Simulation summary

Zr2TiS6, neutral point defect Vac_{S} (next to 1 Ti and 2 Zr) in a sheet, 27 atoms per supercell by r2SCAN => net spin magnetization integrated over the cell 2 μ_B, largest local magnetic moment (spin contribution) 0.406 μ_B
Mg3Cd2ZnTe6 [#115], point defect Bi_{Te} (site 2 of 3), 1-in-24 replacement by SCAN+rVV10 (remark: doubtful) => net spin magnetization integrated over the cell 1 μ_B, largest local magnetic moment (spin contribution) 0.249 μ_B
ZnTiSiO5 [#9], point defect Bi_{Si}, 1-in-4 replacement by r2SCAN => net spin magnetization integrated over the cell 1 μ_B, largest local magnetic moment (spin contribution) 0.212 μ_B
rutile SnO2, point defect Mg_{Sn}, 1-in-8 replacement by MVS => net spin magnetization integrated over the cell 1.969 μ_B, largest local magnetic moment (spin contribution) 0.238 μ_B
CsCaSbCl6 [#149], neutral point defect Vac_{Cl}, 27 atoms per supercell by r2SCAN => net spin magnetization integrated over the cell 1 μ_B, largest local magnetic moment (spin contribution) 0.399 μ_B
MgC2 [#136], point defect Re_{Mg}, 1-in-16 replacement by r2SCAN => net spin magnetization integrated over the cell 1 μ_B
Sr6Sn2O [P21/c], neutral Sr vacancy (site 2 of 3), 36-atom cell by HSE06 (remark: doubtful) => net spin magnetization integrated over the cell 2 μ_B
2H-AgNiO2 [#194], neutral point defect Vac_{O}, 32 atoms per supercell by HISS => net spin magnetization integrated over the cell 8.024 μ_B